Calculated properties

1. CH₃OH adsorbed on Ru(0001) with an O precoverage of 11.8 nm⁻², surface cell area 1.02 nm²: rev-vdW-DF2 total net Bader charge summed over the adsorbate atoms 0.12 e, ΔWF on adsorption -0.95 eV, top harmonic vibrational frequency of the adsorbed species 3525 cm^-1